compound & system & theory & remark & result \\
\hline
Si(100)-(2×1), with one H on each dimer atom & band of the symmetric C-H stretch of CH2 bonded to two C (mixed with the symmetric C-H stretch of CH2 bonded to C and Si; one mode per cell) at the reacting site after the step Si-H* + Si(nPr)Cl3 → Si-Si(nPr)Cl2* + HCl, 1.2 nm² cell & DFT (PBEsol) & the product may have lower forms & harmonic wavenumber 2916 cm-1 \\
amorphous SiO2 with 4.1 OH per nm² & band of the antisymmetric C-H stretch of CH3 bonded to N (mixed with the antisymmetric C-H stretch of CH3 bonded to Si; the higher in wavenumber of 2 such; 2 modes per cell) at the reacting site after the step O-H* + SiMe3(NMe2) → O-SiMe2(NMe2)* + CH4, 1.5 nm² cell & DFT (PBEsol) & such values missed their lab check in r2SCAN+rVV10; one small patch, and a learned potential made the glass; the product may have lower forms & harmonic wavenumber (intensity-weighted mean) 3048 cm-1 \\